Computed values

With DFT (PBEsol), we obtain for the (100) surface of TiNiSi2 (Pmn21) (3.8 Å film) a work function φ of 4.56 eV.
Calculations on Mg3 O4 Zn1 (P-43m, cubic) with PBE0@PBE yield a calculated band gap of 5.05 eV.
With DFT (PBE), we obtain for the (010) surface of Ta2WMo2 (Cm) (4.5 Å film) a surface energy per unit area of 2.79 J m⁻².
Calculations on a Fe-on-Co substitution (site 1 of 2) in Co3 La2 (Cmce, orthorhombic) (16.7% Fe doping) with DFT (PBEsol) yield a density of states within about 0.4 eV of the Fermi energy of 1.089 states/eV per atom, an electron spin polarization in an energy window around EF of -30.59 %, a cell spin magnetic moment of 4.28 μ_B and a largest single-site spin moment (m_max) of 1.760 μ_B.